- In₃Ta (space group P4/mmm, no. 123): DFT-PBE (remark: doubtful: it includes the strain energy of another functional's geometry) ΔH_mix from the Im3̄m end members Ta and In 326.4 meV per atom